crystal, system, theory, remark, result
the aqueous cleavage of the Si-Cl bond of SiCl3-Cl by HF2⁻, "3 further explicit waters, etchant at 1 mol/L, associative path", PBE0-D3(BJ)/SMD//B3LYP-D4, this method missed its lab check, "effective activation Gibbs energy at 25 °C (maximum rise above the lowest preceding minimum, reactants included) 51.9 kJ mol⁻¹; log10 of the pseudo-first-order Eyring rate constant per bond in s⁻¹ at 25 °C and 1 mol/L etchant 3.7"
W–O bond cleavage in WO2(OH)-OWO2OH (a cluster model of WO3) by HF in aqueous solution, "3 additional explicit water molecules, 1 M etchant, alternative to the lowest pathway found, incoming group binds to the metal first", ωB97M-V/SMD//B3LYP-D4, "this method missed its lab check; the metal has fewer neighbors than in many solids, so may react far more easily than its film; the metal may hold too few waters; ωB97M-V's barriers on metals are below measured ones; forms with a further bridge, which can be much lower, were left out", "effective activation Gibbs energy at 25 °C (maximum rise above the lowest preceding minimum, reactants included) 51.9 kJ mol⁻¹"
the aqueous cleavage of the Si-Si bond of Si(SiH3)F2-SiH3 (a cluster model of silicon) by NH3, "3 further explicit waters, etchant at 1 mol/L, associative path", ωB97M-V/SMD//B3LYP-D4, this method missed its lab check, "ΔG‡(25 °C, largest rise from reactants or any earlier minimum, incl. off-path) 107.5 kJ mol⁻¹; log10 of the pseudo-first-order Eyring rate constant per bond in s⁻¹ at 25 °C and 1 mol/L etchant -6.0; per-bond log_10(k_TST/L mol⁻¹ s⁻¹) at 25 °C in the dilute limit -3.1"
aqueous cleavage of the Si-O bond of Si(CH=CH2)(OH)2-OSiH3 (a cluster model of a low-k film or a silane's monolayer) by H3PO4, "3 additional explicit water molecules, 1 M etchant, associative pathway, not the lowest path found", ωB97M-V/C-PCM//B3LYP-D4, this method missed its lab check, "effective activation Gibbs energy at 25 °C (maximum rise above the lowest preceding minimum, reactants included) 93.1 kJ mol⁻¹"